DFT results

Task: estimate the RPBE result for Cl grain-boundary diffusion in the (10-11)[1-210] symmetric tilt GB of HCP Ru (remark: the same calculation in r2SCAN missed its lab check).
Answer: segregation energy, E_seg, with respect to the most stable bulk site in Ru (negative for attraction) -0.61 eV